First-principles data

gaseous Mn(EtCp)(OH)⁻, quintet, anion of: (ethylcyclopentadienyl)(hydroxo)manganese by ωB97M-V//ωB97X-D3(BJ) (remark: spin-contaminated) => septet electronic energy relative to the quintet 0.41 eV